First-principles data

Sc substituting for Hf neighboring W substituting for Hf in monoclinic HfO2 (charge -1, spin 1, about C1 symmetry, nucleus: O with 2 Hf at 2.04 to 2.10 Å and 1 W at 2.06 Å, 2.06 Å from the atom with the most spin) was studied in DD-PBE0 on HSE06 geometries, where its isotropic ¹⁷O hyperfine coupling a equals 2.22 MHz, its axial ¹⁷O hyperfine coupling b (A∥ = a + 2b) equals -2.98 MHz, its quadrupole coupling eQVzz/h of ¹⁷O equals -2.86 MHz and its net spin on the atom (in its Voronoi cell) equals 0.085 electrons.
Within HSE06-D3(BJ)//r2SCAN+rVV10 with a ωB97M-V cluster correction, the reaction O-AlMe(OiPr)* + N2H4 → O-Al(OiPr)(NHNH2)* + CH4 (co-reactant's ligand exchange; following O-H* + AlMe2(OiPr) → O-AlMe(OiPr)* + CH4; the grafted Al is bonded to one O and one OH of the surface) on α-cristobalite SiO2(101) with 4.9 single silanols per nm² (1.63 nm² cell) (remark: r2SCAN+rVV10 missed its lab check on barriers) is found to have an activation barrier (from the adsorbed state) of 1.66 eV, a transition-state energy (relative to the separated reactants) of 0.73 eV and a reverse barrier (from the adsorbed products) of 1.58 eV.
Substitutional Au neighboring substitutional Ga in diamond cubic Si in Fd-3m, #227 (charge 0, spin 1, about C3v symmetry, nucleus: Si with 4 Si at 2.35 to 2.36 Å, 7.72 Å from the atom with the most spin, mean of 6 alike) was studied in HSE06 (remark: the ground state is unsure; the isotropic part lacks core polarization), where its principal ²⁹Si hyperfine value (smallest in size) equals -2.01 MHz, its principal ²⁹Si hyperfine value (middle in size) equals -2.13 MHz and its principal ²⁹Si hyperfine value (largest in size) equals -4.93 MHz.
Within PBEsol, the band of the umbrella of CH3 bonded to Si (3 modes per cell) at the reacting site after the step O-H* + SiMe3(NMe2) → O-SiMe3* + HNMe2 on hydroxylated α-Al2O3(1-102) slab bearing 4.1 terminal and 4.1 bridged OH per square nanometer of surface (1.2 nm² per periodic cell) (remark: not checked against measurements; the product may have lower forms) is found to have an infrared intensity (per cell, field normal to the surface) of 17 km/mol.
oxygen outdiffusion at the iridium (111) surface (5.2 O/nm² adlayer (3/cell), weakest-bound atom, 2.15–4.3 Å deep → subsurface ≤ 2.15 Å deep, most stable site of each range, rest on the surface) was studied in r2SCAN+rVV10 on rescaled rev-vdW-DF2 geometries (remark: not checked against measurements; not the effective barrier, as the route passes a lower minimum that would trap the atom), where its energy of the saddle point relative to the starting site (without zero-point energy) equals 2.07 eV.
Within HSE06, Mg substituting for Hf neighboring a H interstitial in ordered Hf0.5Zr0.5O2 in Pc, #7 (net spin moment: 1 μB for charge 0, 0 μB for charge -1, metastable defect configuration for charge 0) (remark: one charge is never the lowest (negative U); such values missed their lab check) is found to have an effective phonon energy (charge 0, along the 0/-1 configuration coordinate) of 28 meV, a relaxation energy (charge -1, from the geometry of charge 0) of 1.82 eV, a Huang Rhys factor (charge -1, from the geometry of charge 0) of 53, an effective phonon energy (charge -1, along the 0/-1 configuration coordinate) of 31 meV and an emission width at 0 K (electron capture at charge 0) of 0.63 eV.
An O self-interstitial in monoclinic O2Zr (spin magnetic moments of 1 and 0 μB in charge states +1 and 0, respectively) was studied in HISS (remark: one charge is never the lowest (negative U); such values missed their lab check), where its relaxation energy (charge +1, from the geometry of charge 0) equals 1.60 eV and its relaxation energy (charge 0, from the geometry of charge +1) equals 1.90 eV.